First-principles data

| formula | system | theory | remark | result |
|---|---|---|---|---|
| a-HfO2 (6.7 OH/nm²) | reaction [C4H9S]* + ZrCp(NMe2)3 → NMe2* + [C4H9S]Zr(C5H5)(NMe2)2 (ZrCp(NMe2)3 = (cyclopentadienyl)tris(dimethylamido)zirconium) at a full inhibitor layer of butanethiol (bound by BuSH + OH* → C4H9S* + H2O; 3.3 per nm²), 1.19 nm² of surface per supercell | optB88-vdW//r²SCAN+rVV10 | not checked against measurements; from a constrained structure, not a true saddle; one patch of a glass that a learned potential made | apparent activation energy relative to the separated reactants 0.22 eV; activation barrier relative to the adsorbed state 1.32 eV |
| clean Cu(111) surface | reaction TiBr4 → TiBr3* + Br* at a full inhibitor layer of aniline (bound by aniline → C6H6N* + ½ H2; 5.4 per nm²), less one molecule per cell,, 1.48 nm² of surface per supercell | r²SCAN+rVV10 | not checked against measurements; an inhibitor lifts off the surface, over an unknown barrier; from a constrained structure, not a true saddle; includes a rearrangement of the surface; the inhibitors move aside, over an unknown barrier; the top may be a constrained point on the way into the layer | apparent activation energy relative to the separated reactants 0.00 eV; transition-state destabilization by the inhibitor (positive if raised), inhibited minus uninhibited surface at their respective best sites 1.84 eV |
| a-SiO2 (4.1 OH/nm²) | reaction O-H* + HfCl4 → O-HfCl3* + HCl at a full inhibitor layer of phenylphosphonic acid (bound by PhPO3H2 + OH* → PC6H6O3* + H2O; 3.4 per nm²), less one molecule per cell,, 1.45 nm² of surface per supercell | optB88-vdW//r²SCAN+rVV10 | not checked against measurements; one patch of a glass that a learned potential made; the slab has a lower form | apparent activation energy relative to the separated reactants -0.32 eV; activation barrier relative to the adsorbed state 1.63 eV; transition-state destabilization by the inhibitor (positive if raised), inhibited minus uninhibited surface at their respective best sites 0.37 eV; adsorbed-product state energy with respect to the isolated reactants -0.39 eV; net reaction energy with reactants and products at infinite separation -0.61 eV |
| TiN (100), bare | reaction Ru(cymene)(chd) → Ru(cymene)* + chd* (Ru(cymene)(chd) = (1,3-cyclohexadiene)(p-cymene)ruthenium) at a full inhibitor layer of bis(dimethylamino)dimethylsilane (bound by SiMe2(NMe2)2 → SiC4H12N* + C2H6N*; 1.1 per nm²), less one molecule per cell,, 1.78 nm² of surface per supercell | rev-vdW-DF2//r²SCAN+rVV10 | not checked against measurements | apparent activation energy relative to the separated reactants 0.14 eV; activation barrier relative to the adsorbed state 1.26 eV; adsorbed-product state energy with respect to the isolated reactants -1.65 eV |
| pristine cubic TaN(100), distorted | reaction HfCl4 → HfCl3* + Cl* at a full inhibitor layer of butylphosphonic acid (bound by BuPO3H2 → PC4H10O3* + ½ H2; 5.2 per nm²), 1.54 nm² of surface per supercell | r²SCAN+rVV10 | not checked against measurements; a structure isn't fully relaxed; from a constrained structure, not a true saddle; its electronic state is in doubt; the ideal slab's distortion is peculiar to this cell | apparent activation energy relative to the separated reactants 6.01 eV; activation barrier relative to the adsorbed state 6.54 eV |
| bare W(110) | reaction Ta(NMe2)5 → Ta(NMe2)4* + NMe2* (Ta(NMe2)5 = pentakis(dimethylamido)tantalum) at a full inhibitor layer of butanethiol (bound by BuSH → C4H9S* + ½ H2; 6.1 per nm²), less one molecule per cell,, 1.48 nm² cell | optB88-vdW//r²SCAN+rVV10 | not checked against measurements; from a constrained structure, not a true saddle; the inhibitors move aside, over an unknown barrier; the reference layer relaxed to a lower form | apparent activation energy relative to the separated reactants 7.26 eV; activation barrier relative to the adsorbed state 8.16 eV; transition-state destabilization by the inhibitor (positive if raised), inhibited minus uninhibited surface at their respective best sites 9.21 eV |
| amorphous Si3N4 with 4.3 NH2 and 4.3 NH per nm² | reaction N-[C6H12BO2]* + Hf(NMe2)4 → N-Hf(NMe2)3* + [C6H12BO2]NMe2 (Hf(NMe2)4 = tetrakis(dimethylamido)hafnium) at a full inhibitor layer of pinacolborane (bound by HBpin + H* → BC6H12O2* + H2; 1.7 per nm²), 1.16 nm² cell | rev-vdW-DF2//r²SCAN+rVV10 | not checked against measurements; its edge-sharing tetrahedra may be unusually reactive; one patch of a glass that a learned potential made; the slab has a lower form | apparent activation energy relative to the separated reactants 1.42 eV; activation barrier relative to the adsorbed state 2.18 eV; adsorbed-product state energy with respect to the isolated reactants 0.76 eV; net reaction energy with reactants and products at infinite separation -0.21 eV |
| disordered RuO2 adlayer on Ru(0001) with surface OH coverage of 3.8 per nm² (model of native RuOx on Ru) | reaction [C4H9S]* + HfCl4 → Cl* + [C4H9S]HfCl3 at a full inhibitor layer of butanethiol (bound by BuSH + OH* → C4H9S* + H2O; 3.8 per nm²), less one molecule per cell,, 1.57 nm² of surface per supercell | rev-vdW-DF2//r²SCAN+rVV10 | not checked against measurements; from a constrained structure, not a true saddle; its electronic state is in doubt; one patch of a glass that a learned potential made; the reference layer relaxed to a lower form | apparent activation energy relative to the separated reactants -0.81 eV; activation barrier relative to the adsorbed state 0.60 eV |
| clean Ru(0001) surface | reaction Hf(NMe2)4 → C8H23HfN4* + H* (by C-H scission; Hf(NMe2)4 = tetrakis(dimethylamido)hafnium) at a full inhibitor layer of benzenethiol (bound by PhSH → C6H5S* + ½ H2; 1.9 per nm²), less one molecule per cell,, 1.57 nm² of surface per supercell | rev-vdW-DF2//r²SCAN+rVV10 | not checked against measurements | apparent activation energy relative to the separated reactants -1.76 eV; activation barrier relative to the adsorbed state 0.38 eV; transition-state destabilization by the inhibitor (positive if raised), inhibited minus uninhibited surface at their respective best sites 1.07 eV; adsorbed-product state energy with respect to the isolated reactants -2.41 eV |
| amorphous Al2O3 with 7.2 OH per nm² | reaction O-H* + SiH2Cl2 → O-SiH2Cl* + HCl, 1.11 nm² cell | ωB97M-V//r²SCAN+rVV10 | r2SCAN+rVV10 missed its lab check on barriers; a lower path may exist; an adduct forms first, over the path's highest saddle; one patch of a glass that a learned potential made; other bonds change too; the saddle covers only part of the step; the slab has a lower form | transition-state energy (relative to the separated reactants, after an earlier step) -0.97 eV |
| amorphous Si2N2O with 1.7 NH2, 3.4 OH and 3.4 NH per nm² | reaction O-[C3H9Si]* + Ru(EtCp)2 → O-Ru(EtCp)* + [C3H9Si]EtCp (Ru(EtCp)2 = bis(ethylcyclopentadienyl)ruthenium) at a full inhibitor layer of (dimethylamino)trimethylsilane (bound by SiMe3(NMe2) + H* → SiC3H9* + C2H7N; 2.5 per nm²), 1.18 nm² cell | ωB97M-V//r²SCAN+rVV10 | not checked against measurements; from a constrained structure, not a true saddle; its edge-sharing tetrahedra may be unusually reactive; one patch of a glass that a learned potential made; the slab has a lower form | apparent activation energy relative to the separated reactants 4.68 eV; activation barrier relative to the adsorbed state 5.46 eV |
| bare CoSi2(111), ending in a Si-Co-Si trilayer | reaction MoF6 → MoF5* + F*, 1.10 nm² cell | optB88-vdW//r²SCAN+rVV10 | r2SCAN+rVV10 missed its lab check on barriers; a higher saddle may lie on the way; a lower path may exist; a structure isn't fully relaxed; other bonds change too; the saddle covers only part of the step; the saddle may be that of another motion | apparent activation energy relative to the separated reactants -1.56 eV |
| (0001) surface of wurtzite CoO bearing 5.7 bridging OH groups per square nanometre, representing cobalt native oxide | reaction O-H* + HfCl4 → O-HfCl3* + HCl at a full inhibitor layer of (dimethylamino)trimethylsilane (bound by SiMe3(NMe2) + H* → SiC3H9* + C2H7N; 2.8 per nm²), 1.40 nm² of surface per supercell | optB88-vdW//r²SCAN+rVV10 | not checked against measurements; from a constrained structure, not a true saddle; the inhibitors move aside, over an unknown barrier; the top may be a constrained point on the way into the layer; this method nearly closes the oxide's gap | apparent activation energy relative to the separated reactants 1.22 eV; transition-state destabilization by the inhibitor (positive if raised), inhibited minus uninhibited surface at their respective best sites 3.49 eV |
| (110) face of molybdenum with a half monolayer of atomic oxygen adsorbed in threefold hollow positions (2×1 periodicity) | reaction Ru(EtCp)2 → C14H17Ru* + H* (by C-H scission, on the surface's metal atoms; Ru(EtCp)2 = bis(ethylcyclopentadienyl)ruthenium) at a full inhibitor layer of butanethiol (bound by BuSH → C4H9S* + ½ H2; 5.0 per nm²), less one molecule per cell,, 1.82 nm² of surface per supercell | rev-vdW-DF2//r²SCAN+rVV10 | not checked against measurements; an unconfirmed saddle; the reference layer relaxed to a lower form | apparent activation energy relative to the separated reactants 1.71 eV; activation barrier relative to the adsorbed state 2.28 eV; transition-state destabilization by the inhibitor (positive if raised), inhibited minus uninhibited surface at their respective best sites 1.93 eV |
| bare W-terminated (0001) surface of WC | reaction RuCp2 → C10H9Ru* + H* (by C-H scission; RuCp2 = bis(cyclopentadienyl)ruthenium), 0.88 nm² of surface per supercell | optB88-vdW//r²SCAN+rVV10 | r2SCAN+rVV10 missed its lab check on barriers; the saddle may be that of another motion | apparent activation energy relative to the separated reactants -1.47 eV |